{"compound": "CrNi2Pd6", "space_group": "C2/m", "method": "r²SCAN+SOC", "MCA constant [MJ/m³]": 0.37, "magnetic anisotropy ΔE [meV per magnetic atom]": 0.098}
{"compound": "C14H18N2S6", "space_group": "P-1", "method": "r²SCAN+rVV10 shifted to the HSE06 gap", "refractive index at 589 nm": 3.06}
{"compound": "Au2 Ni1 Sc3 Zn3", "space_group": "P-62m", "system": "gold-197 Mössbauer spectra", "method": "DFT (r2SCAN)", "Mössbauer quadrupole splitting of gold [mm/s]": 1.42, "Au-site Vzz [×10²¹ V/m²]": 13.4, "ηQ(Au)": 0.00}
{"compound": "rhombohedral Sb2TeSe2(0001) covered by tetragonal Cu2S(102)", "method": "r²SCAN+rVV10", "interface dipole potential [eV]": 0.57}
{"compound": "Rb1 S2 U1", "space_group": "R-3m", "method": "r²SCAN+rVV10", "μ_U [μB]": 2.55}
{"compound": "ordered Hg0.5Zn0.5F3", "space_group": "P-1", "method": "DFT (r2SCAN)", "Hg-site Vzz [×10²¹ V/m²]": -20.0, "ηQ(Hg)": 0.06, "magnitude of e²qQ/h at the Hg site [MHz]": 188, "highest zero-field quadrupole resonance frequency of the Hg nuclei [MHz]": 93.8}
{"compound": "Cu1 In1 S1 Te1", "space_group": "Cc", "system": "neutral indium vacancy defect (Vac_In), at the In-rich extreme", "method": "r²SCAN+rVV10", "formation energy before geometry optimization [eV]": 3.01}
{"compound": "Al8 C7 Zr1", "space_group": "R-3m", "method": "r²SCAN+SOC", "remark": "The undoped crystal's own electrons and holes change the coefficient by 10 μV/K or more up to 10²⁰ per cm³ at 300 K, up to 10²¹ at 600 K and up to 10²¹ at 900 K, and the second set's often at heavier doping and lower temperature too. Those values, of which some even have their sign reversed, hang on the overlap, and on giving electrons and holes the same relaxation time. r2SCAN can close a real gap. HSE06 gives these bands a gap of 0.30 eV", "ratio of c-axis electrical conductivity to relaxation time at 300 K without doping [×10¹⁸ per Ω m s]": 0.84, "ratio of c-axis electrical conductivity to relaxation time at 600 K without doping [×10¹⁸ per Ω m s]": 0.95, "ratio of c-axis electrical conductivity to relaxation time at 900 K without doping [×10¹⁸ per Ω m s]": 1.2}